First-principles data

formula & method & remark & result \\
\hline
SrMg₂Sb₂(0001) [P3̄m1] covered by BN(0001) [P6₃/mmc] & r²SCAN+rVV10 with HSE06 band edges & - & valence band offset of BN with respect to SrMg₂Sb₂ -3.72 eV; conduction band offset of BN with respect to SrMg₂Sb₂ 0.506 eV \\
RbYS₂(0001) [R3̄m] covered by NaYS₂(0001) [R3̄m] & r²SCAN+rVV10 with HSE06 band edges & - & valence band offset of NaYS₂ with respect to RbYS₂ -0.168 eV; conduction band offset of NaYS₂ with respect to RbYS₂ -0.208 eV \\
Ag₂BaS₂(0001) [P3̄m1] covered by Rb₂PtC₂(101̄0) [P3̄m1] & r²SCAN+rVV10 with HSE06 band edges & - & valence band offset of Rb₂PtC₂ with respect to Ag₂BaS₂ 1.13 eV; conduction band offset of Rb₂PtC₂ with respect to Ag₂BaS₂ 0.633 eV \\
GaF₃(011̄2) [R3̄c] covered by IrF₃(011̄2) [R3̄c] & r²SCAN+rVV10 with HSE06 band edges & - & valence band offset of IrF₃ with respect to GaF₃ 4.32 eV; conduction band offset of IrF₃ with respect to GaF₃ -0.210 eV \\
SnO₂(101) [P4₂/mnm] covered by SnWO₄(010) [Pnna] & r²SCAN+rVV10 with HSE06 band edges & - & valence band offset of SnWO₄ with respect to SnO₂ 2.66 eV; conduction band offset of SnWO₄ with respect to SnO₂ 1.59 eV \\
BAs(110) [F4̄3m] covered by SrO(100) [Fm3̄m] & r²SCAN+rVV10 with HSE06 band edges & - & valence band offset of SrO with respect to BAs -0.319 eV; conduction band offset of SrO with respect to BAs 2.70 eV \\
P3121 BaZnO2(01-12) on P4mm BaTiO3(110) & r²SCAN+rVV10 with HSE06 band edges & - & valence band offset of BaZnO₂ with respect to BaTiO₃ 0.197 eV; conduction band offset of BaZnO₂ with respect to BaTiO₃ 0.892 eV \\
BaS(100) [Fm3̄m] covered by ZrO₂(001) [P4₂/nmc] & r²SCAN+rVV10 with HSE06 band edges & - & valence band offset of ZrO₂ with respect to BaS -2.22 eV; conduction band offset of ZrO₂ with respect to BaS 0.409 eV \\
P-43m Cu3TaSe4(110) on Pcca BiGaO3(001) & r²SCAN+rVV10 with HSE06 band edges & - & valence band offset of Cu₃TaSe₄ with respect to BiGaO₃ 1.85 eV; conduction band offset of Cu₃TaSe₄ with respect to BiGaO₃ 1.30 eV \\
SnO₂(100) [P4₂/mnm] covered by BaTiO₃(010) [Amm2] & r²SCAN+rVV10 with HSE06 band edges & - & valence band offset of BaTiO₃ with respect to SnO₂ 0.511 eV; conduction band offset of BaTiO₃ with respect to SnO₂ 1.17 eV \\
C2/c LuNbO4(010) on Fm-3m Na2O(111) & r²SCAN+rVV10 with HSE06 band edges & - & valence band offset of LuNbO₄ with respect to Na₂O -3.75 eV; conduction band offset of LuNbO₄ with respect to Na₂O -2.14 eV \\
BaSnO₃(100) [Pm3̄m] covered by Pr₂O₂S(0001) [P3̄m1] & r²SCAN+rVV10 with HSE06 band edges & 4f levels left out & valence band offset of Pr₂O₂S with respect to BaSnO₃ 1.32 eV; conduction band offset of Pr₂O₂S with respect to BaSnO₃ 2.62 eV \\
AlN(112̄0) [P6₃mc] covered by K₃OI(110) [Pm3̄m] & r²SCAN+rVV10 with HSE06 band edges & - & valence band offset of K₃OI with respect to AlN 3.69 eV; conduction band offset of K₃OI with respect to AlN 0.400 eV \\
Pnnm OsSb2(110) on R-3c LaAlO3(10-14) & r²SCAN+rVV10 with HSE06 band edges & - & valence band offset of OsSb₂ with respect to LaAlO₃ 2.79 eV; conduction band offset of OsSb₂ with respect to LaAlO₃ -1.57 eV \\
Sr₂Sn(001) [Pnma] covered by Xe(100) [Fm3̄m] & r²SCAN+rVV10 with HSE06 band edges & - & valence band offset of Xe with respect to Sr₂Sn -5.82 eV; conduction band offset of Xe with respect to Sr₂Sn 0.624 eV \\
PrOCl(001) [P4/nmm] covered by LaCuOSe(102) [P4/nmm] & r²SCAN+rVV10 with HSE06 band edges & 4f levels left out & valence band offset of LaCuOSe with respect to PrOCl 2.83 eV; conduction band offset of LaCuOSe with respect to PrOCl -0.440 eV \\
TiO₂(110) [P4₂/mnm] covered by BP(110) [F4̄3m] & r²SCAN+rVV10 with HSE06 band edges & - & valence band offset of BP with respect to TiO₂ 1.98 eV; conduction band offset of BP with respect to TiO₂ 0.553 eV \\
Ca₄As₂O(001) [I4/mmm] covered by Ar(100) [Fm3̄m] & r²SCAN+rVV10 with HSE06 band edges & - & valence band offset of Ar with respect to Ca₄As₂O -7.30 eV; conduction band offset of Ar with respect to Ca₄As₂O 1.26 eV \\
Ta₂O₅(111) [C2/c] covered by HfO₂(100) [Pca2₁], coincidence cell 2 & r²SCAN+rVV10 with HSE06 band edges & - & valence band offset of HfO₂ with respect to Ta₂O₅ -0.198 eV; conduction band offset of HfO₂ with respect to Ta₂O₅ 1.16 eV \\
MoTe₂(0001) [P6₃/mmc] covered by Ag₂GeS₃(100) [Cmc2₁] & r²SCAN+rVV10 with HSE06 band edges & - & valence band offset of Ag₂GeS₃ with respect to MoTe₂ -0.728 eV; conduction band offset of Ag₂GeS₃ with respect to MoTe₂ -0.316 eV \\
BaTiO₃(100) [P4mm] covered by Cu₂S(101) [P4₃2₁2] & r²SCAN+rVV10 with HSE06 band edges & - & valence band offset of Cu₂S with respect to BaTiO₃ 0.566 eV; conduction band offset of Cu₂S with respect to BaTiO₃ -1.40 eV \\
GaAs(100) [F4̄3m] covered by SrZnF₄(001) [I4₁/a] & r²SCAN+rVV10 with HSE06 band edges & - & valence band offset of SrZnF₄ with respect to GaAs -6.74 eV; conduction band offset of SrZnF₄ with respect to GaAs -0.390 eV \\
P63mc GaN(10-10) on P-3m1 MgCl2(0001) & r²SCAN+rVV10 with HSE06 band edges & - & valence band offset of GaN with respect to MgCl₂ 2.59 eV; conduction band offset of GaN with respect to MgCl₂ -1.22 eV \\
Ca₄P₂O(110) [I4/mmm] covered by PtS(110) [P4₂/mmc], coincidence cell 3 & r²SCAN+rVV10 with HSE06 band edges & - & valence band offset of PtS with respect to Ca₄P₂O -0.626 eV; conduction band offset of PtS with respect to Ca₄P₂O -1.10 eV \\